Calculated properties

compound; space group; system; theory; least plasma energy over polarisations [eV]; energy of the lowest plasmon [eV]; width of the clear window above the lowest plasmon [eV]; reflectance at 633 nm [%]; plasmonic quality −ε1/ε2 at 633 nm; lightness L*
TaNi2; I4/mmm; wavelength: 633, thickness: 10; DFT-PBE; 3.80; 16.92; 0.00; 53; 0.00; 80